Calculated properties

Within r²SCAN, ordered PbSe0.875Te0.125 [C2/m] (+2% biaxial strain in the (100) plane) is found to have a lattice constant a of 15.00 Å, a lattice constant b of 8.973 Å, a lattice constant c of 7.778 Å, a density of 7.904 g/cm³, a mean distance to the nearest neighbour of 3.110 Å and a shortest distance from Te to its first shell of neighbours of 3.215 Å.

Sr3TiRuO7 [I4mm] was studied in GGA-PBE, where its volume equals 13.3 Å³/atom.